When interstitial hydrogen in amorphous gallium tin zinc oxide (Ga:Sn:Zn = 1:2:4) (charge state +1, OH group bound to Sn (2.01 Å) and Zn (2.05 Å) through O, H···O distance to the next O 2.12 Å) is calculated with r2SCAN (remark: a learned potential made the glass; this method's wavenumbers just missed their lab check), the harmonic O–H bond-stretching wavenumber is 3665 cm⁻¹, the d(O–H) is 0.970 Å and the QTAIM charge of H is 0.60 e.

We ran r2SCAN on interstitial hydrogen in amorphous indium aluminum zinc oxide (In:Al:Zn = 3:1:2) (q = +1, O–H group with O–Zn = 2.09 Å, O–In = 2.19, 2.23 Å, H···O = 1.57 Å to the next O) (remark: a learned potential made the glass; this method's wavenumbers just missed their lab check) and found that its harmonic O–H bond-stretching wavenumber is 2672 cm⁻¹, its d(O–H) is 1.019 Å and its QTAIM charge of H is 0.61 e.